RaAg2Tl in Cmcm by PET-MAD, harmonic, on a structure that the potential relaxed and DFT didn't → minimum optical mode frequency at Γ from a machine-learning force field (MLFF, imaginary modes negative) -25 1/cm, ω_max(Γ) (MLIP, no LO-TO splitting) 131 1/cm, lowest phonon frequency at cell-doubling wavevectors from a machine-learning potential (negative if imaginary) -27 1/cm, frequency of the most unstable phonon mode with a machine-learned interatomic potential (negative, or 0 if all modes are stable) -27 1/cm, highest phonon frequency from a machine-learned interatomic potential 131 1/cm
NaCu3Se2 in P-3m1, element: Cu by PET-OMAD, harmonic (on a structure that the potential relaxed and DFT didn't) → minimum optical mode frequency at Γ from a machine-learning force field (MLFF, imaginary modes negative) 42 1/cm, ω_max(Γ) (MLIP, no LO-TO splitting) 345 1/cm, lowest phonon frequency at cell-doubling wavevectors from a machine-learning potential (negative if imaginary) 29 1/cm, frequency of the most unstable phonon mode with a machine-learned interatomic potential (negative, or 0 if all modes are stable) 0 1/cm, highest phonon frequency from a machine-learned interatomic potential 349 1/cm, average vibrational frequency calculated with a machine-learned force field 133 1/cm
LuBiS3 in R3c by PET-MAD, harmonic (on a structure that the potential relaxed and DFT didn't) → minimum optical mode frequency at Γ from a machine-learning force field (MLFF, imaginary modes negative) 43 1/cm, ω_max(Γ) (MLIP, no LO-TO splitting) 333 1/cm, lowest phonon frequency at cell-doubling wavevectors from a machine-learning potential (negative if imaginary) 33 1/cm, frequency of the most unstable phonon mode with a machine-learned interatomic potential (negative, or 0 if all modes are stable) 0 1/cm, highest phonon frequency from a machine-learned interatomic potential 334 1/cm, average vibrational frequency calculated with a machine-learned force field 157 1/cm
CuBe2InTe4 in I-4 by PET-OMAD, harmonic (on a structure that the potential relaxed and DFT didn't) → minimum optical mode frequency at Γ from a machine-learning force field (MLFF, imaginary modes negative) 58 1/cm, ω_max(Γ) (MLIP, no LO-TO splitting) 476 1/cm, lowest phonon frequency at cell-doubling wavevectors from a machine-learning potential (negative if imaginary) 40 1/cm, frequency of the most unstable phonon mode with a machine-learned interatomic potential (negative, or 0 if all modes are stable) 0 1/cm, highest phonon frequency from a machine-learned interatomic potential 483 1/cm, average vibrational frequency calculated with a machine-learned force field 193 1/cm
Lu6YOs3 in P4/mmm, element: Y by a learned potential, harmonic, on a structure that the potential relaxed and DFT didn't → minimum optical mode frequency at Γ from a machine-learning force field (MLFF, imaginary modes negative) 25 1/cm, ω_max(Γ) (MLIP, no LO-TO splitting) 160 1/cm, lowest phonon frequency at cell-doubling wavevectors from a machine-learning potential (negative if imaginary) 6 1/cm, frequency of the most unstable phonon mode with a machine-learned interatomic potential (negative, or 0 if all modes are stable) 0 1/cm, highest phonon frequency from a machine-learned interatomic potential 162 1/cm, average vibrational frequency calculated with a machine-learned force field 110 1/cm
Rb2NaScF6 in Fm-3m by PET-MAD, harmonic (on a structure that the potential relaxed and DFT didn't) → minimum optical mode frequency at Γ from a machine-learning force field (MLFF, imaginary modes negative) 50 1/cm, ω_max(Γ) (MLIP, no LO-TO splitting) 516 1/cm, lowest phonon frequency at cell-doubling wavevectors from a machine-learning potential (negative if imaginary) 53 1/cm, frequency of the most unstable phonon mode with a machine-learned interatomic potential (negative, or 0 if all modes are stable) 0 1/cm, highest phonon frequency from a machine-learned interatomic potential 554 1/cm, average vibrational frequency calculated with a machine-learned force field 212 1/cm
Nb2Mo2O11 in C2/m by a learned potential, harmonic, on a structure that the potential relaxed and DFT didn't → minimum optical mode frequency at Γ from a machine-learning force field (MLFF, imaginary modes negative) 47 1/cm, ω_max(Γ) (MLIP, no LO-TO splitting) 1022 1/cm, lowest phonon frequency at cell-doubling wavevectors from a machine-learning potential (negative if imaginary) 29 1/cm, frequency of the most unstable phonon mode with a machine-learned interatomic potential (negative, or 0 if all modes are stable) 0 1/cm, highest phonon frequency from a machine-learned interatomic potential 1033 1/cm, average vibrational frequency calculated with a machine-learned force field 405 1/cm
Ta2Co3NiH in Cm, element: H by a learned potential, harmonic, on a structure that the potential relaxed and DFT didn't → minimum optical mode frequency at Γ from a machine-learning force field (MLFF, imaginary modes negative) 34 1/cm, ω_max(Γ) (MLIP, no LO-TO splitting) 1358 1/cm, lowest phonon frequency at cell-doubling wavevectors from a machine-learning potential (negative if imaginary) 45 1/cm, frequency of the most unstable phonon mode with a machine-learned interatomic potential (negative, or 0 if all modes are stable) 0 1/cm, highest phonon frequency from a machine-learned interatomic potential 1358 1/cm, average vibrational frequency calculated with a machine-learned force field 331 1/cm
Tc3Al in P63/mmc by a learned potential, harmonic, on a structure that the potential relaxed and DFT didn't → minimum optical mode frequency at Γ from a machine-learning force field (MLFF, imaginary modes negative) 37 1/cm, ω_max(Γ) (MLIP, no LO-TO splitting) 338 1/cm, lowest phonon frequency at cell-doubling wavevectors from a machine-learning potential (negative if imaginary) 24 1/cm, frequency of the most unstable phonon mode with a machine-learned interatomic potential (negative, or 0 if all modes are stable) 0 1/cm, highest phonon frequency from a machine-learned interatomic potential 353 1/cm, average vibrational frequency calculated with a machine-learned force field 183 1/cm
CaTiN2 in P4/nmm by a learned potential, harmonic, on a structure that the potential relaxed and DFT didn't → minimum optical mode frequency at Γ from a machine-learning force field (MLFF, imaginary modes negative) 144 1/cm, ω_max(Γ) (MLIP, no LO-TO splitting) 847 1/cm, lowest phonon frequency at cell-doubling wavevectors from a machine-learning potential (negative if imaginary) 88 1/cm, frequency of the most unstable phonon mode with a machine-learned interatomic potential (negative, or 0 if all modes are stable) -37 1/cm, highest phonon frequency from a machine-learned interatomic potential 873 1/cm
CdBe3Te4 in I-42m by PET-MAD, harmonic (on a structure that the potential relaxed and DFT didn't) → minimum optical mode frequency at Γ from a machine-learning force field (MLFF, imaginary modes negative) 69 1/cm, ω_max(Γ) (MLIP, no LO-TO splitting) 474 1/cm, lowest phonon frequency at cell-doubling wavevectors from a machine-learning potential (negative if imaginary) 49 1/cm, frequency of the most unstable phonon mode with a machine-learned interatomic potential (negative, or 0 if all modes are stable) 0 1/cm, highest phonon frequency from a machine-learned interatomic potential 474 1/cm, average vibrational frequency calculated with a machine-learned force field 221 1/cm
tetragonal LiBO2 by PET-MAD, harmonic (on a structure that the potential relaxed and DFT didn't) → minimum optical mode frequency at Γ from a machine-learning force field (MLFF, imaginary modes negative) 303 1/cm, ω_max(Γ) (MLIP, no LO-TO splitting) 961 1/cm, lowest phonon frequency at cell-doubling wavevectors from a machine-learning potential (negative if imaginary) 154 1/cm, frequency of the most unstable phonon mode with a machine-learned interatomic potential (negative, or 0 if all modes are stable) 0 1/cm, highest phonon frequency from a machine-learned interatomic potential 1227 1/cm, average vibrational frequency calculated with a machine-learned force field 607 1/cm